Crystal; Space group; System; Theory; Electron band mass [m_e]
YLuScAlO6; R3, #146; on the lattice of LuInScAlO6; r2SCAN; 2.05